First-principles data

Compound	System	Theory	Remark	Result
freestanding (210)-oriented antipolar Pbca HfO₂ thin film with a thickness of 8 cation layers	top and bottom surfaces each with 3 H₂O added per 73 Å², Miller indices of the 10.0 × 5.2 × 5.0 Å cell	r2SCAN+rVV10	the same calculation in HSE06 missed its lab check; sensitive to the arrangement of H; the k-mesh can miss a band edge	E_vac − E_VBM(bulk) averaged over both surfaces 6.75 eV
hydroxylated α-cristobalite SiO₂(101) (single silanols, 4.9 OH/nm²)	band of the rock of CH3 bonded to C (mixed with the rock of CH2 bonded to C and O; the 3rd highest in wavenumber of 3 such; 3 modes per cell) at the reacting site after the step O-H* + Hf(OEt)4 → O-Hf(OEt)3* + EtOH, A_cell = 1.6 nm²	DFT-PBEsol	not checked against measurements; the product may have lower forms	integrated IR absorption intensity per cell, polarised along the surface normal 0.5 km/mol